Q: What does r2SCAN ΔSCF on r2SCAN+rVV10 geometries give for a surface Si atom (bonded to H and 2 Ge, and to O of the adsorbate; 0.6 Å above the adsorbate-free surface's top heavy atom) beside reacted O2 (inserted into a surface Si-Si bond) on Si0.5Ge0.5(100)-(2×1), with one H on each dimer atom (coverage 0.82 per nm²) (remark: one random arrangement of the alloy; other products may be lower)?
A: The binding energy E_b of the silicon 2p3/2 level with respect to the vacuum level of the surface without adsorbates (calibrated to one measured line) is 104.94 eV, the XPS chemical shift of Si 2p3/2 from the substrate component is 0.99 eV, the initial-state part of BE(Si 2p3/2) − BE(substrate Si 2p3/2) is 0.44 eV and the screening component of the substrate-referenced silicon 2p3/2 binding-energy shift is 0.55 eV.

Q: What does HISS give for oxygen vacancy (V_O) close to the interface between amorphous HfO₂ and amorphous InGaZnO₄ (0.0 Å into the amorphous HfO2 from interface 1, total charge +1, reaction: H in the O vacancy → the vacancy + H on a nearby anion) (remark: one path at one site in one model; an end point may not be fully relaxed; may include a change elsewhere in the stack; more than one step, with one saddle converged; the path dips below its start; not checked against measurements)?
A: The E_a (forward) is 1.45 eV.

Task: estimate the HSE06 result for polar o-HfO₂ with 6.25% of the cations replaced by La and 1.56% of the O sites left vacant as compensation (stress-free, one Hf₃₀La₂O₆₃ SQS, monodomain, 1 = long axis, 3 = polarization direction with fluorite as the nonpolar reference) (remark: not checked against measurements).
Answer: elastic tensor component C11 335 GPa, elastic tensor component C22 382 GPa, elastic tensor component C33 384 GPa, elastic tensor component C23 125 GPa, elastic tensor component C13 98 GPa and elastic tensor component C12 129 GPa

Task: estimate the scalar-relativistic CCSD(T) result for an isolated pair of neutral Ge and Re atoms (lowest electronic state found, spin-unrestricted) (remark: less sure, as one determinant describes the pair poorly; unlike r2SCAN's).
Answer: net number of unpaired electrons at 1.3 Å 1

Task: estimate the LC-ωPBE-D3(BJ)/SMD//B3LYP-D4 result for ethylenediamine-assisted hydrolysis of the Si–C bond in the low-k organosilicate cluster model SiF₃–CH₃ in aqueous solution (plus 3 explicit H2O, etchant conc. 1 M, proceeding associatively) (remark: this method missed its lab check; the change with temperature is unreliable).
Answer: log₁₀(k_TST/s⁻¹) per bond (80 °C, [etchant] = 1 M) -8.3

Q: What does r2SCAN+rVV10 on rescaled rev-vdW-DF2 geometries give for the Br_Al defect 2.1 Å beneath the Al/Co-terminated (110) surface of CoAl (remark: the same calculation in rev-vdW-DF2 missed its lab check on pure metals; the slab may have a lower magnetic state)?
A: The formation energy of substitutional Br on the Al site relative to HBr(g) − 1/2 H₂(g) and Al(s) is 5.33 eV and the solute segregation energy (zero at the corresponding site 4.1 Å deep, negative where this site is more stable) is -1.02 eV.

Task: estimate the r²SCAN result for a Ga atom (bonded to 4 O; 3.95 Å from the defect) at an O vacancy (charge 0; the missing O was bonded to 3 In; nearest metals In at 1.8 Å, In at 2.0 Å, In at 2.6 Å, Ga at 3.4 Å and Ga at 4.0 Å) in amorphous oxide with a metal composition of In:Ga:Zn = 1:2:1 (remark: such values missed their lab check; a learned potential made the glass; includes a lasting rearrangement of the glass).
Answer: nuclear quadrupole coupling constant C_Q of ⁷¹Ga -9.6 MHz and EFG asymmetry parameter η 0.81

Task: estimate the HSE06 on r2SCAN geometries result for a Zn atom (bonded to 4 O; 2.06 Å from the defect) at an O vacancy (charge 0; the missing O was bonded to 1 Ga and 2 Zn; nearest metals Ga at 1.6 Å, Zn at 1.7 Å, Zn at 2.1 Å, Zn at 2.9 Å and Ga at 3.0 Å) in low-density amorphous InGaZnO₄ (5.24 g/cm³) (remark: such values missed their lab check; a learned potential made the glass; includes a lasting rearrangement of the glass).
Answer: nuclear quadrupole coupling constant C_Q of ⁶⁷Zn -21.6 MHz